{"formula": "Ni2LaSi", "sg": "Pmmn, no. 59", "xc": "PBEsol", "energy of formation [eV/atom]": -0.66}
{"formula": "Mg2HfS3O", "sg": "Cm", "xc": "r²SCAN", "static permittivity": 11.8}
{"formula": "InMgBr2Cl", "sg": "P4/mmm, no. 123", "case": "+2% axial strain in the [110] direction", "xc": "revM11", "remark": "doubtful: the run may have ended in a false, metastable or unconverged electronic or spin state", "calculated band gap [eV]": 8.16}
{"formula": "AgMoHf2", "sg": "P4/mmm, no. 123", "xc": "r²SCAN", "volume [Å³/atom]": 18.9}
{"formula": "C2Br4S2", "sg": "P21/c, no. 14", "case": "lattice fixed to that of C2Cl4S2", "xc": "PET-MAD-S 1.6+D3(BJ) (machine-learned potential)", "lowest optical phonon at the zone centre (negative if imaginary) [cm⁻¹]": 14.28}
{"formula": "RaTiO3", "sg": "Pm-3m", "xc": "r2SCAN+D3(BJ)", "mean electronic relative permittivity": 6.213, "long-wavelength refractive index (mean over directions)": 2.493, "birefringence (extraordinary less ordinary index)": 0.000}
{"formula": "WV4Ta", "sg": "F-43m, no. 216", "xc": "r2SCAN+SOC", "calculated band gap [eV]": 0.00}
{"formula": "InAcSe2", "sg": "P21/m, no. 11", "xc": "HSE06", "calculated smallest direct gap [eV]": 2.133}